| Compound | Space group | System | Functional | Remark | Result |
|---|---|---|---|---|---|
| FrBrCl | C2/m, monoclinic | at a pressure of 1 GPa | r²SCAN | - | unit-cell edge length a 21.79 Å; b lattice parameter 4.775 Å; lattice parameter c 4.775 Å; theoretical density 4.636 g/cm^3; nearest-neighbor distance averaged over all atoms 2.899 Å; shortest Cl–neighbor distance in the first coordination shell 2.810 Å |
| W2GaC | R3m, rhombohedral | - | GGA-PBEsol | without LO-TO splitting | ω_max(Γ) 689 cm^-1 |
| ordered Mg0.25Zn0.25Cd0.5Te | Cm, monoclinic | (010) biaxial strain, ε = +3% | evGW0@PBEsol | - | calculated E_gap 1.61 eV |
| BaCa2Zn2 | Cmmm, orthorhombic | - | HSE | - | calculated E_gap 0.00 eV |